{"formula": "Pt8 Ti1", "sg": "I4/mmm, tetragonal", "xc": "r2SCAN meta-GGA", "bulk elastic modulus [GPa]": 266}